First-principles data

r²SCAN+rVV10 predicts that FeTa2S6 (C2/m) has a lattice constant a of 12.09 Å, a lattice constant b of 3.288 Å and a lattice constant c of 9.896 Å.
GGA-PBEsol predicts that BaMgBiH (P4/nmm) has an elastic Debye temperature of 220.9 K.
r²SCAN gives the (001) surface of CuIrS2 (C2/m) (12.2 Å film) a surface energy of 0.84 J/m2.
GGA-PBEsol predicts that a tin substitutional on antimony (site 1 of 4) in Al7P2AsSb4 (R3m) (1 in 16) (remark: doubtful: the moment doesn't fit the electron count, so bands are partly filled on this k-mesh) has a net spin moment of the cell of 0.556 μB and a largest spin moment on one atom of 0.080 μB.
MACE-MPA-0 (machine-learned potential) gives the (11-20) surface of CaCuSb (P63/mmc) (8.8 Å film) a surface energy of 0.84 J/m2.
HSE06 predicts that Hf5Fe2Au (I4/mcm) has a density of states within about 0.4 eV of the Fermi level of 0.632 states/eV per atom.
GGA-PBEsol gives TiV3N (P4/mmm) an elastic Debye temperature of 412.9 K.
r²SCAN predicts that the (100) surface of CeCu2Si2 (I4/mmm) (4.0 Å film) has a mean distance to the nearest neighbour of 2.472 Å, a distance between the film's outermost nuclei of 2.079 Å and a shortest distance between two atoms of 2.348 Å.
HISS gives a (101) slab of La3Ti2N6 (about 8 Å thick (on the ordered crystal's own axes)) a calculated band gap of 0.00 eV.
HSE06 gives a tantalum substitutional on hafnium in ordered Hf0.5Zr0.5As0.5P0.5 (P-3m1) (1 in 8) a substitution energy of 1.42 eV.
SOGGA gives TaCo2Te3 (P21/m) a density of states within about 0.4 eV of the Fermi level of 0.772 states/eV per atom, a spin polarisation near the Fermi level of -35.28 % and a largest spin moment on one atom of 1.257 μB.
LDA predicts that a neutral oxygen self-interstitial in strontium monofluorophosphate (P21/c) (24-atom cell, from the pure elements) (remark: doubtful: it includes the strain energy of another functional's geometry) has a defect formation energy of 1.60 eV.
r²SCAN predicts that the (010) surface of ordered In0.25Al0.75P0.75As0.25 (Cm) (4.0 Å film) has an electron affinity of 3.60 eV.
AM05 gives Cl substituting for O (site 2 of 8) in Ga3AlSiO8 (Cm) (1 in 16) (remark: doubtful: it includes the strain energy of another functional's geometry) a substitution energy of 5.27 eV.
PET-OMat-S (machine-learned potential) gives Ta4TiRu7 (P3m1) a volume of 15.9 Å³/atom.
r²SCAN predicts that Sn3PbSe2Te2 (Imm2) has an energy of formation of -0.38 eV/atom.
vdW-DF2 predicts that the (010) surface of NbO2 (P-1) (8.6 Å film) has a work function of 4.99 eV.
LDA predicts that ZrO2I2 (P-1) has a hole mass (harmonic mean over directions) of 0.907 m_e.
r²SCAN+SOC predicts that Pb substituting for As (3-fold site) in MoNiAs (P-62m) (1 in 9) (remark: doubtful: it includes the strain energy of another functional's geometry) has a substitution energy of 2.87 eV.
r²SCAN+SOC predicts that a selenium substitutional on sulfur (6-fold site) in BaMg2S3 (Immm) (1 in 27) (remark: doubtful: it includes the strain energy of another functional's geometry) has a substitution energy of 0.33 eV.
HSE12 gives the (100) surface of KNa2P (Pmmn) (14.7 Å film) a calculated smallest direct gap of 1.019 eV.
optB88-vdW gives the (010) surface of ScHf5C6 (C2/m) (4.9 Å film) (remark: doubtful: it includes the strain energy of another functional's geometry) a surface energy of 3.95 J/m2.
r²SCAN+D3(BJ)-ATM predicts that the (110) surface of Ag9Cu (Pmmm) (6.9 Å film) (remark: doubtful) has a work function of 4.47 eV.
GGA-PBEsol gives an arsenic substitutional on zinc (6-fold site) in Zr3Zn3N (Fd-3m) (1 in 12) a density of states within about 0.4 eV of the Fermi level of 0.604 states/eV per atom.